{"compound": "iridium interstitial in amorphous Zn2SiO4", "system": "net charge -1, mean of per-cell minimum-energy sites", "method": "r²SCAN", "remark": "a learned potential made the glass", "Bader effective charge of Ir, positive for electron loss [e]": -0.07, "total magnetic moment [Bohr magnetons]": 0.0}